Calculated properties

Within r2SCAN, GaAl3N3P (Amm2) is found to have a lattice constant a of 3.293 Å, a lattice constant b of 6.698 Å, a lattice constant c of 9.238 Å, a density of 3.646 g/cm³, a mean distance to the nearest neighbour of 1.983 Å and a shortest distance from N to its first shell of neighbours of 1.937 Å.

Within r²SCAN+D3(BJ)-ATM, Zn2SnSe4 (#82) (remark: doubtful) is found to have a mean electronic relative permittivity of 7.131 and a long-wavelength refractive index (mean over directions) of 2.670.

D022 VNi3 was studied in BLYP, where its density of states within about 0.2 eV of the Fermi level equals 0.761 states/eV per atom and its mean Fermi velocity equals 2.541 10⁵ m/s.

Within r²SCAN+SOC, TiGa2Al3 (#115) is found to have a formation energy of -0.2 eV per atom.

Bi4As2S3 (#164) was studied in r²SCAN+D3(BJ) (remark: without LO-TO splitting), where its highest zone-center phonon equals 247 cm⁻¹.

Within MACE-MPA-0 (machine-learned potential), ZnAl5 (#2) (remark: doubtful) is found to have a shear modulus (Hill average) of 22.18 GPa, a Young's modulus (Hill average) of 60.69 GPa, a Poisson's ratio (Hill average) of 0.368, a longitudinal speed of sound in a polycrystal of 5.595 km/s, a transverse speed of sound in a polycrystal of 2.557 km/s and an elastic Debye temperature of 338.1 K.

Within PBEsol on HSE06 bands with spin–orbit coupling, MgZnSe2 (R3m) (remark: doubtful) is found to have a hole mobility at 300 K (in the basal plane) of 40.13 cm²/(V s), a hole mobility at 300 K (along c) of 19.13 cm²/(V s), a hole mobility at 300 K (in the strained plane, on average) of 40.13 cm²/(V s) and a hole mobility at 300 K (normal to the strained plane) of 19.13 cm²/(V s).

MnAlSn (#62) (ε_biax = -0.8% in the (001) plane) was studied in PET-OMat-S (machine-learned potential), where its lowest optical phonon at the zone centre (negative if imaginary) equals 85.40 cm⁻¹.

Within PBEsol, K2HgCl4 (#12) is found to have a shear modulus (Hill average) of 8.36 GPa, a Young's modulus (Hill average) of 21.90 GPa, a Poisson's ratio (Hill average) of 0.310, a longitudinal speed of sound in a polycrystal of 2.944 km/s, a transverse speed of sound in a polycrystal of 1.545 km/s and an elastic Debye temperature of 168.4 K.

Within r2SCAN, NiPdZn2As2 (P-4m2) is found to have a density of 7.678 g/cm³, a mean distance to the nearest neighbour of 2.448 Å, a mean distance from Ni to its 8 nearest neighbours of 2.428 Å and a mean distance from Pd to its 8 nearest neighbours of 2.584 Å.

Sn2AsS (#166) was studied in HISS, where its density of states within about 0.2 eV of the Fermi level equals 0.400 states/eV per atom and its mean Fermi velocity equals 7.614 10⁵ m/s.

Li2RaGeSe4 (I-42m) was studied in LDA+SOC, where its electron effective mass equals 0.40 electron masses.

Within GW (G0W0@r²SCAN), Ba2CuAgCd2S5 (Cm) (+1.5% biaxial strain in the (001) plane) is found to have a calculated smallest direct gap of 1.806 eV.

Within MS2, Lu2PtAl3 (R-3m) (on the lattice of La2PtAl3) is found to have a density of states within about 0.2 eV of the Fermi level of 0.592 states/eV per atom.

Cu2InGaSe2Te2 (C2) was studied in HSE06, where its calculated smallest direct gap equals 1.013 eV.

Within vdW-DF3-opt2, LaPt2Mg2 (#123) is found to have a lowest optical phonon at the zone centre (negative if imaginary) of 67.49 cm⁻¹.